Calculations on Cu2BaO2(1 0 0) (I4_1/amd, no. 141) with r2SCAN yield a VBM depth below vacuum of 3.42 eV.